Calculated properties

DD-PBE0 on r2SCAN geometries run on an extra Ga atom in densified amorphous SiO2, charge +1, mean over cells (remark: not checked against measurements; the glass is a bond-switching model) finished: migration barrier over 10 Å from the lowest-energy site = 1.71 eV
PBEsol on r2SCAN geometries run on single Ni interstitial in H-free a-SiOC containing 9% C, in charge state 0, mean value across supercells (remark: not checked against measurements; the glass is a bond-switching model) finished: migration barrier over 10 Å from the lowest-energy site = 2.01 eV
r2SCAN+rVV10 on r2SCAN geometries run on interstitial Ir in amorphous Nb2O5, in charge state +1, mean value across supercells (remark: not checked against measurements; a learned potential made the glass) finished: migration barrier over 10 Å from the lowest-energy site = 2.33 eV
r2SCAN+rVV10 on r2SCAN geometries run on interstitial Mo in amorphous Y2Si2O7, in charge state 0, mean value across supercells (remark: not checked against measurements; a learned potential made the glass; a lower path may be missing) finished: migration barrier over 10 Å from the lowest-energy site = 3.01 eV
DD-PBE0 on r2SCAN geometries run on an extra Co atom in amorphous SiOₓ with x = 1.75, charge 0, mean over cells (remark: not checked against measurements; the glass is a bond-switching model) finished: migration barrier over 10 Å from the lowest-energy site = 1.24 eV
r2SCAN+rVV10 on r2SCAN geometries run on an extra Rh atom in amorphous silicon oxycarbide with 9% C and no H, charge +1, mean over cells (remark: not checked against measurements; the glass is a bond-switching model; an electronic state is unsure) finished: migration barrier over 10 Å from the lowest-energy site = 1.98 eV
r2SCAN+rVV10 on r2SCAN geometries run on single Rb impurity in porous organosilicate glass (SiCOH) with methyl groups numbering two-thirds of the Si atoms, in charge state +1, mean value across supercells (remark: not checked against measurements; the glass is a bond-switching model) finished: migration barrier over 10 Å from the lowest-energy site = 0.63 eV
DFT-r2SCAN run on an extra Mo atom in hydrogenated amorphous silicon carbonitride (SiCN:H) with 21% H, charge 0, mean over cells (remark: not checked against measurements; the glass is a bond-switching model; the guest binds to a flaw of the glass in some cells; a lower path may be missing; the glass settles at the lowest site, which raises the barrier) finished: migration barrier over 10 Å from the lowest-energy site = 5.53 eV
DFT-r2SCAN run on an extra W atom in amorphous GeSe, charge 0, mean over cells (remark: not checked against measurements; a learned potential made the glass; a saddle is unconfirmed; a lower path may be missing) finished: migration barrier over 10 Å from the lowest-energy site = 3.32 eV
r2SCAN+rVV10 on r2SCAN geometries run on interstitial Rh in amorphous Ga2O3, in charge state +2, mean value across supercells (remark: not checked against measurements; a learned potential made the glass; may be too low, as a lower state was found) finished: migration barrier over 10 Å from the lowest-energy site = 3.32 eV
r2SCAN+rVV10 on r2SCAN geometries run on extra Ni atom in FSG dielectric (SiOF) (7% F), in charge state 0, mean value across supercells (remark: not checked against measurements; the glass is a bond-switching model) finished: migration barrier over 10 Å from the lowest-energy site = 1.16 eV
DFT-r2SCAN run on an extra Zn atom in amorphous Y2O3, charge +2, mean over cells (remark: not checked against measurements; a learned potential made the glass; a lower path may be missing; the glass settles at the lowest site, which raises the barrier) finished: migration barrier over 10 Å from the lowest-energy site = 3.36 eV
DD-PBE0 on r2SCAN geometries run on an extra Al atom in amorphous Ta2O5, charge +3, mean over cells (remark: not checked against measurements; a learned potential made the glass) finished: migration barrier over 10 Å from the lowest-energy site = 2.47 eV
DD-PBE0 on r2SCAN geometries run on interstitial Rh in amorphous Al2SiO5, in charge state 0, mean value across supercells (remark: not checked against measurements; a learned potential made the glass) finished: migration barrier over 10 Å from the lowest-energy site = 1.97 eV
r2SCAN+rVV10 on r2SCAN geometries run on an extra Mo atom in amorphous SiO2 of ordinary density, built by bond switching, charge 0, mean over cells (remark: not checked against measurements; the glass is a bond-switching model) finished: migration barrier over 10 Å from the lowest-energy site = 2.12 eV
DD-PBE0 on r2SCAN geometries run on an extra Sr atom in amorphous SiBCN with 8% H, charge 0, mean over cells (remark: not checked against measurements; the glass is a bond-switching model; the guest binds to a flaw of the glass in some cells) finished: migration barrier over 10 Å from the lowest-energy site = 2.61 eV